Computed values

The (110) surface of ScPdZnAl [F-43m] (4.5 Å film) was studied in GGA-PBEsol, where its work function equals 3.95 eV. Within MACE-MPA-0+D3(BJ) (machine-learned potential), Zn-site Cd (next to 4 Se) in MgZn3S2Se2 [P3m1] (1 of 12 replaced) is found to have a substitution energy of 0.42 eV. Experimentally, Ta2O5 (phase not stated) has an electron affinity of 3.2 eV. The (010) surface of Ta2O5 [Pmmn] (film thickness 19.7 Å) was studied in HSE06@PBE, where its electron affinity equals 3.94 eV. S-site Sb (site 1 of 3) in TaMoS3Se [P3m1] (1 of 12 replaced) was studied in r2SCAN+rVV10 (remark: doubtful: it includes the strain energy of another functional's geometry), where its substitution energy equals 2.74 eV. Within HSE06@PBE, a nanosheet of SnSSe [P2/m] (2-layer-thick film) is found to have a calculated smallest direct gap of 1.625 eV. Within GGA-PBEsol, the (100) surface of TiNbGeSi3 [C2] (6.3 Å film) is found to have a density of states within about 0.2 eV of the Fermi level of 0.607 states/eV per atom. The (11-20) surface of In2NP [P3m1] (film thickness 7.8 Å) was studied in HSE, where its calculated band gap equals 1.20 eV. A neutral Zn monovacancy in BeZnSe2 [R3m] (28-atom supercell, referenced to the pure elements) was studied in PET-OMat-S (machine-learned potential), where its defect formation energy equals 2.93 eV. Within GGA-PBEsol, the (10-10) surface of Al2Cu [P-3m1] (9.8 Å film) (remark: doubtful) is found to have a density of states within about 0.2 eV of the Fermi level of 0.361 states/eV per atom. Within r²SCAN, In-site Ge (site 1 of 3) in In3Al2As4Sb [P1] (1 of 9 replaced) (remark: doubtful) is found to have a substitution energy of 1.52 eV. Ti-site W in cubic TiC (1 of 16 replaced) was studied in LDA (remark: doubtful: it includes the strain energy of another functional's geometry), where its substitution energy equals 0.87 eV. Li2MgBi [P4/mmm] was studied in GGA-PBEsol, where its calculated band gap equals 0.00 eV.